Relaxed structures from a DFT study of EtOH adsorbed on 4H-SiC(000-1), with one H on each top C atom

They can include metastable forms and reference structures, such as a clean host or a free molecule. Learned potentials proposed many of the starting structures, and made any amorphous part.

A slab (C50H30OSi48), relaxed in r2SCAN+rVV10 with the first 36 atoms held:
129
Lattice="10.6518 0 0 -5.3259 9.2248 0 0 0 32" pbc="T T F"
H 0 0 5
H 5.326 0 5
H 2.663 1.537 5
H 7.989 1.537 5
H 0 3.075 5
H 5.326 3.075 5
H -2.663 4.612 5
H 2.663 4.612 5
H 0 6.15 5
H 5.326 6.15 5
H -2.663 7.687 5
H 2.663 7.687 5
Si 0 0 6.491
Si 5.326 0 6.491
Si 2.663 1.537 6.491
Si 7.989 1.537 6.491
Si 0 3.075 6.491
Si 5.326 3.075 6.491
Si -2.663 4.612 6.491
Si 2.663 4.612 6.491
Si 0 6.15 6.491
Si 5.326 6.15 6.491
Si -2.663 7.687 6.491
Si 2.663 7.687 6.491
C 3.551 0 7.114
C 8.877 0 7.114
C 0.888 1.537 7.114
C 6.213 1.537 7.114
C -1.775 3.075 7.114
C 3.551 3.075 7.114
C 0.888 4.612 7.114
C 6.213 4.612 7.114
C -1.775 6.15 7.114
C 3.551 6.15 7.114
C -4.438 7.687 7.114
C 0.888 7.687 7.114
Si 3.551 0 9.005
Si 8.877 0 9.005
Si 0.888 1.537 9.005
Si 6.214 1.537 9.005
Si -1.775 3.075 9.005
Si 3.551 3.075 9.005
Si 0.888 4.612 9.004
Si 6.214 4.612 9.005
Si -1.775 6.149 9.005
Si 3.551 6.15 9.005
Si -4.438 7.687 9.005
Si 0.888 7.687 9.005
C 0 0 9.639
C 5.326 0 9.64
C 2.663 1.537 9.64
C 7.989 1.538 9.64
C 0 3.075 9.639
C 5.326 3.074 9.64
C -2.663 4.612 9.64
C 2.663 4.612 9.639
C 0 6.149 9.639
C 5.326 6.15 9.639
C -2.663 7.687 9.639
C 2.663 7.687 9.639
Si 0 0 11.523
Si 5.326 0 11.523
Si 2.663 1.537 11.524
Si 7.989 1.538 11.523
Si 0 3.075 11.522
Si 5.327 3.075 11.524
Si -2.663 4.612 11.524
Si 2.663 4.613 11.522
Si 0 6.149 11.521
Si 5.326 6.15 11.522
Si -2.664 7.687 11.521
Si 2.663 7.687 11.523
C -0.888 7.686 12.149
C 1.776 0 12.154
C 7.101 0 12.153
C -0.887 1.537 12.151
C 4.439 1.537 12.157
C 1.775 3.075 12.153
C 7.101 3.075 12.155
C -0.888 4.612 12.153
C 4.438 4.613 12.151
C -3.551 6.15 12.153
C 1.775 6.15 12.153
C 4.438 7.687 12.153
Si 1.774 0 14.045
Si 7.106 -0.001 14.044
Si -0.887 1.538 14.042
Si 4.435 1.539 14.048
Si 1.774 3.076 14.043
Si 7.104 3.076 14.048
Si -0.888 4.612 14.045
Si 4.438 4.614 14.04
Si -3.551 6.149 14.045
Si 1.776 6.15 14.045
Si -0.889 7.684 14.036
Si 4.439 7.687 14.045
C -0.001 0 14.64
C 2.661 1.538 14.642
C 7.991 1.537 14.641
C 0 3.075 14.64
C 5.325 3.077 14.643
C -2.662 4.613 14.643
C 2.664 4.612 14.64
C 5.326 6.149 14.64
C 0 6.151 14.64
C -2.662 7.688 14.64
C 2.664 7.687 14.642
C 0 9.221 14.635
H 10.649 0.003 15.742
H 2.653 1.546 15.743
H 8.012 1.537 15.742
H -0.003 3.072 15.741
H 5.309 3.121 15.744
H 2.667 4.611 15.741
H 7.989 4.61 15.744
H 5.325 6.146 15.741
H -0.004 6.153 15.741
H -2.659 7.684 15.741
H 2.666 7.689 15.743
H -0.014 9.168 15.733
H 6.046 1.505 16.813
H 3.871 0.316 17.477
O 6.334 1.52 17.733
H 0.877 8.671 17.837
C 5.844 0.342 18.364
C 4.331 0.324 18.468
H 3.975 1.206 19.002
H -1.336 8.658 19.002
H 6.296 0.335 19.357

A slab (C50H30OSi48), relaxed in r2SCAN+rVV10 with the first 36 atoms held:
129
Lattice="10.6518 0 0 -5.3259 9.2248 0 0 0 32" pbc="T T F"
H 0 0 5
H 5.326 0 5
H 2.663 1.537 5
H 7.989 1.537 5
H 0 3.075 5
H 5.326 3.075 5
H -2.663 4.612 5
H 2.663 4.612 5
H 0 6.15 5
H 5.326 6.15 5
H -2.663 7.687 5
H 2.663 7.687 5
Si 0 0 6.491
Si 5.326 0 6.491
Si 2.663 1.537 6.491
Si 7.989 1.537 6.491
Si 0 3.075 6.491
Si 5.326 3.075 6.491
Si -2.663 4.612 6.491
Si 2.663 4.612 6.491
Si 0 6.15 6.491
Si 5.326 6.15 6.491
Si -2.663 7.687 6.491
Si 2.663 7.687 6.491
C 3.551 0 7.114
C 8.877 0 7.114
C 0.888 1.537 7.114
C 6.213 1.537 7.114
C -1.775 3.075 7.114
C 3.551 3.075 7.114
C 0.888 4.612 7.114
C 6.213 4.612 7.114
C -1.775 6.15 7.114
C 3.551 6.15 7.114
C -4.438 7.687 7.114
C 0.888 7.687 7.114
Si 3.551 0 9.005
Si 8.877 0 9.005
Si 0.888 1.537 9.005
Si 6.214 1.537 9.005
Si -1.775 3.075 9.005
Si 3.551 3.075 9.005
Si 0.888 4.612 9.005
Si 6.214 4.612 9.005
Si -1.775 6.15 9.005
Si 3.551 6.15 9.005
Si -4.438 7.687 9.005
Si 0.888 7.687 9.005
C 0 0 9.64
C 5.326 0 9.639
C 2.663 1.537 9.639
C 7.989 1.537 9.639
C 0 3.075 9.639
C 5.326 3.075 9.639
C -2.663 4.612 9.639
C 2.663 4.612 9.639
C 0 6.15 9.64
C 5.326 6.15 9.64
C -2.663 7.687 9.64
C 2.663 7.687 9.639
Si 0 0 11.523
Si 5.326 0 11.523
Si 2.664 1.537 11.522
Si 7.989 1.537 11.523
Si -0.001 3.075 11.522
Si 5.326 3.075 11.523
Si -2.663 4.612 11.522
Si 2.663 4.613 11.522
Si 0 6.15 11.523
Si 5.326 6.149 11.523
Si -2.662 7.687 11.523
Si 2.663 7.688 11.523
C 1.775 0 12.153
C 7.102 0 12.153
C -0.887 1.537 12.154
C 4.438 1.538 12.152
C 1.775 3.075 12.151
C 7.101 3.075 12.153
C -0.888 4.612 12.153
C 4.438 4.612 12.154
C -3.551 6.149 12.152
C 1.776 6.15 12.153
C -0.887 7.687 12.154
C 4.438 7.687 12.154
Si 7.099 0 14.044
Si 4.441 1.534 14.044
Si 9.763 1.537 14.045
Si 1.774 3.076 14.041
Si 7.102 3.074 14.044
Si -0.888 4.612 14.043
Si 4.439 4.612 14.045
Si -3.55 6.149 14.042
Si 1.776 6.151 14.044
Si -0.886 7.689 14.047
Si 4.438 7.687 14.045
Si -3.551 9.224 14.043
C 0.001 0 14.642
C 5.327 0 14.64
C 2.662 1.539 14.635
C 7.989 1.537 14.641
C 0 3.075 14.64
C 5.326 3.074 14.641
C -2.663 4.612 14.64
C 2.663 4.612 14.641
C 0.001 6.148 14.641
C 5.326 6.15 14.641
C -2.663 7.686 14.639
C 2.663 7.687 14.641
H 5.323 0.028 15.74
H 10.65 -0.001 15.743
H 2.661 1.539 15.735
H 7.982 1.536 15.742
H 0 3.076 15.742
H 5.338 3.064 15.743
H -2.663 4.612 15.742
H 2.659 4.615 15.742
H 0.004 6.143 15.742
H 5.328 6.15 15.742
H -2.666 7.678 15.74
H 2.66 7.689 15.742
H 2.596 0.104 17.423
H -0.823 7.73 17.472
H 3.949 1.942 17.689
O 4.367 1.099 17.884
C 3.35 0.155 18.221
C -1.316 8.035 18.397
H -2.057 7.277 18.659
H 2.84 0.457 19.145
H -0.566 8.078 19.188

A slab (C50H30OSi48), relaxed in r2SCAN+rVV10 with the first 36 atoms held:
129
Lattice="10.6518 0 0 -5.3259 9.2248 0 0 0 32" pbc="T T F"
H 0 0 5
H 5.326 0 5
H 2.663 1.537 5
H 7.989 1.537 5
H 0 3.075 5
H 5.326 3.075 5
H -2.663 4.612 5
H 2.663 4.612 5
H 0 6.15 5
H 5.326 6.15 5
H -2.663 7.687 5
H 2.663 7.687 5
Si 0 0 6.491
Si 5.326 0 6.491
Si 2.663 1.537 6.491
Si 7.989 1.537 6.491
Si 0 3.075 6.491
Si 5.326 3.075 6.491
Si -2.663 4.612 6.491
Si 2.663 4.612 6.491
Si 0 6.15 6.491
Si 5.326 6.15 6.491
Si -2.663 7.687 6.491
Si 2.663 7.687 6.491
C 3.551 0 7.114
C 8.877 0 7.114
C 0.888 1.537 7.114
C 6.213 1.537 7.114
C -1.775 3.075 7.114
C 3.551 3.075 7.114
C 0.888 4.612 7.114
C 6.213 4.612 7.114
C -1.775 6.15 7.114
C 3.551 6.15 7.114
C -4.438 7.687 7.114
C 0.888 7.687 7.114
Si 3.551 0 9.005
Si 8.877 0 9.005
Si 0.888 1.537 9.005
Si 6.214 1.537 9.005
Si -1.775 3.075 9.005
Si 3.551 3.075 9.005
Si 0.888 4.612 9.005
Si 6.214 4.612 9.005
Si -1.775 6.15 9.005
Si 3.551 6.15 9.005
Si -4.438 7.687 9.005
Si 0.888 7.687 9.005
C 0 0 9.64
C 5.326 0 9.639
C 2.663 1.537 9.639
C 7.989 1.537 9.639
C 0 3.075 9.64
C 5.326 3.075 9.64
C -2.663 4.612 9.639
C 2.663 4.612 9.639
C 0 6.15 9.639
C 5.326 6.15 9.64
C -2.663 7.687 9.64
C 2.663 7.687 9.639
Si 0 0 11.523
Si 5.326 0 11.522
Si 2.663 1.538 11.523
Si 7.99 1.537 11.523
Si 0 3.075 11.524
Si 5.326 3.075 11.523
Si -2.663 4.612 11.523
Si 2.663 4.612 11.522
Si 0 6.15 11.523
Si 5.325 6.15 11.523
Si -2.663 7.688 11.523
Si 2.663 7.687 11.522
C 1.775 0 12.154
C 7.101 -0.001 12.151
C -0.888 1.537 12.154
C 4.438 1.537 12.153
C 1.776 3.075 12.151
C 7.101 3.075 12.153
C -0.888 4.613 12.154
C 4.438 4.612 12.154
C 1.776 6.149 12.151
C -3.551 6.15 12.153
C -0.888 7.687 12.154
C 4.438 7.687 12.153
Si 1.775 0.001 14.045
Si -0.886 1.539 14.047
Si 4.438 1.538 14.045
Si 1.774 3.076 14.042
Si 7.1 3.073 14.043
Si -0.884 4.611 14.045
Si 4.437 4.612 14.046
Si 1.777 6.149 14.041
Si -3.552 6.151 14.042
Si -0.886 7.687 14.045
Si 4.438 7.688 14.044
Si 1.775 9.223 14.041
C 0 -0.001 14.642
C 5.327 0 14.64
C 2.663 1.538 14.641
C 7.988 1.535 14.638
C 0.001 3.075 14.637
C 5.326 3.075 14.642
C -2.663 4.613 14.64
C 2.662 4.612 14.64
C 5.326 6.15 14.641
C 0.002 6.151 14.64
C -2.663 7.687 14.641
C 2.663 7.687 14.639
H 5.329 0 15.742
H 2.661 1.542 15.742
H 7.982 1.521 15.739
H 0.012 3.105 15.736
H 5.325 3.074 15.743
H 2.652 4.612 15.741
H 7.971 4.611 15.741
H 0.026 6.146 15.74
H 5.324 6.151 15.742
H -2.666 7.691 15.743
H 2.66 7.685 15.741
H 5.326 9.223 15.744
H 8.683 2.972 17.279
H -1.185 5.098 17.471
H 0.247 1.937 17.746
O -0.603 4.433 17.848
C -1.384 3.278 18.156
C -0.439 2.174 18.562
H 9.657 1.271 18.819
H 8.565 3.499 18.97
H 0.152 2.476 19.428

A slab (C50H30OSi48), relaxed in r2SCAN+rVV10 with the first 36 atoms held:
129
Lattice="10.6518 0 0 -5.3259 9.2248 0 0 0 32" pbc="T T F"
H 0 0 5
H 5.326 0 5
H 2.663 1.537 5
H 7.989 1.537 5
H 0 3.075 5
H 5.326 3.075 5
H -2.663 4.612 5
H 2.663 4.612 5
H 0 6.15 5
H 5.326 6.15 5
H -2.663 7.687 5
H 2.663 7.687 5
Si 0 0 6.491
Si 5.326 0 6.491
Si 2.663 1.537 6.491
Si 7.989 1.537 6.491
Si 0 3.075 6.491
Si 5.326 3.075 6.491
Si -2.663 4.612 6.491
Si 2.663 4.612 6.491
Si 0 6.15 6.491
Si 5.326 6.15 6.491
Si -2.663 7.687 6.491
Si 2.663 7.687 6.491
C 3.551 0 7.114
C 8.877 0 7.114
C 0.888 1.537 7.114
C 6.213 1.537 7.114
C -1.775 3.075 7.114
C 3.551 3.075 7.114
C 0.888 4.612 7.114
C 6.213 4.612 7.114
C -1.775 6.15 7.114
C 3.551 6.15 7.114
C -4.438 7.687 7.114
C 0.888 7.687 7.114
Si 3.551 0 9.005
Si 8.877 0 9.005
Si 0.888 1.537 9.005
Si 6.214 1.537 9.005
Si -1.775 3.075 9.005
Si 3.551 3.075 9.005
Si 0.888 4.612 9.005
Si 6.213 4.612 9.005
Si -1.775 6.15 9.005
Si 3.551 6.15 9.005
Si -4.438 7.687 9.005
Si 0.888 7.687 9.005
C 0 0 9.64
C 5.326 0 9.64
C 2.663 1.537 9.639
C 7.989 1.537 9.639
C 0 3.075 9.639
C 5.326 3.075 9.64
C -2.663 4.612 9.639
C 2.663 4.612 9.639
C 0 6.15 9.639
C 5.326 6.15 9.64
C -2.663 7.687 9.639
C 2.663 7.687 9.64
Si 0 0 11.524
Si 5.326 0 11.523
Si 2.663 1.537 11.522
Si 7.989 1.538 11.523
Si 0 3.075 11.523
Si 5.325 3.075 11.523
Si -2.663 4.613 11.523
Si 2.663 4.612 11.522
Si 0 6.15 11.522
Si 5.326 6.15 11.523
Si -2.663 7.688 11.523
Si 2.664 7.687 11.523
C 1.776 0 12.151
C 7.102 0 12.154
C -0.888 1.538 12.154
C 4.438 1.537 12.154
C 1.776 3.075 12.151
C 7.101 3.075 12.153
C -0.888 4.612 12.154
C 4.438 4.612 12.153
C 1.775 6.149 12.151
C -3.55 6.15 12.154
C -0.888 7.687 12.154
C 4.438 7.687 12.155
Si 1.775 0.001 14.042
Si -0.884 1.536 14.045
Si 4.437 1.537 14.046
Si 1.777 3.074 14.041
Si 7.1 3.076 14.042
Si -0.887 4.613 14.045
Si 4.438 4.613 14.044
Si 1.775 6.148 14.041
Si -3.551 6.151 14.045
Si -0.888 7.687 14.045
Si 4.44 7.688 14.047
Si 1.774 9.223 14.044
C 0.002 0 14.637
C 5.326 0 14.642
C 2.662 1.537 14.64
C 7.989 1.538 14.64
C 0.002 3.076 14.64
C 5.326 3.075 14.641
C -2.663 4.612 14.642
C 2.663 4.612 14.639
C 5.326 6.149 14.642
C 0 6.15 14.641
C -2.663 7.688 14.641
C 2.662 7.685 14.639
H 0.014 0.03 15.736
H 5.325 -0.001 15.743
H 2.651 1.537 15.741
H 7.972 1.537 15.741
H 0.026 3.071 15.74
H 5.325 3.076 15.742
H -2.666 4.616 15.743
H 2.66 4.61 15.741
H 5.326 6.148 15.744
H 0.003 6.15 15.742
H -2.665 7.692 15.742
H 2.656 7.67 15.739
H 3.376 9.124 17.267
H -1.151 2.016 17.487
H 5.579 8.068 17.744
O -0.578 1.343 17.865
C 9.28 0.191 18.152
C 4.886 8.299 18.556
H 4.319 7.398 18.795
H 8.57 0.409 18.961
H 5.469 8.586 19.432
